DFT results

- monoclinic SnGeS₂Se₂ (space group Cm), nanosheet, 2L: DFT (LDA) (remark: doubtful) ionization potential (IP) 5.74 eV
- orthorhombic Na₃BrI₂(010) (space group Immm), 9.4 Å thick: hybrid DFT (HSE06) ionization potential (IP) 6.45 eV